First-principles data

| compound | symmetry | system | functional | remark | principal ⁶³Cu hyperfine value (smallest in size) [MHz] | principal ⁶³Cu hyperfine value (middle in size) [MHz] | principal ⁶³Cu hyperfine value (largest in size) [MHz] | core-polarization part of the isotropic ⁶³Cu hyperfine coupling [MHz] |
|---|---|---|---|---|---|---|---|---|
| alpha-Al2O3 | R-3c | La on Al's site next to interstitial Cu, charge 0, spin 1/2, about C1 symmetry, nucleus: Cu with 3 O at 1.95 to 2.00 Å and 1 Al at 2.17 Å, part of the defect and with the most spin | HSE06 | transition-metal guests' couplings missed their lab check; this charge is never the stable one | 2857 | 2894 | 3052 | 18.0 |